Crystal; Space group; Functional; Result
Ca2N (dicalcium nitride); R-3m; DFT-r2SCAN; elastic constant C44 3.4 GPa
lithium calcium hexafluoroaluminate (LiCAF); -; SCAN; "elastic constant C44 55.5 GPa; elastic constant C66 41.2 GPa"